Calculated properties

1. Ta4Rh5In(110) surface in P4/mmm, film thickness 8.1 Å: r2SCAN+rVV10+SOC density of states within about 0.2 eV of the Fermi level 0.803 states/eV per atom
2. AuCu3-type YTl3 in Pm-3m, (111) surface, 5.4 Å film: sX-LDA (remark: doubtful) density of states within about 0.2 eV of the Fermi level 0.628 states/eV per atom
3. Mg4La2PtPd in Amm2: WC density of states within about 0.2 eV of the Fermi level 0.575 states/eV per atom
4. PtAu4Cu5 in P4/mmm: r2SCAN+rVV10+SOC density of states within about 0.2 eV of the Fermi level 0.316 states/eV per atom
5. LaZrPd2Sb2 in P-3m1: rev-vdW-DF2 density of states within about 0.2 eV of the Fermi level 0.520 states/eV per atom
6. IrSnS4 in C2/m, ultrathin sheet, 1 ML: LDA density of states within about 0.2 eV of the Fermi level 0.889 states/eV per atom
7. AgAl3 in P4/nmm, (100) surface, 5.7 Å film: LDA density of states within about 0.2 eV of the Fermi level 0.379 states/eV per atom
8. MnCoAlB2(010) surface in Amm2, film thickness 5.8 Å: HSEsol density of states within about 0.2 eV of the Fermi level 0.336 states/eV per atom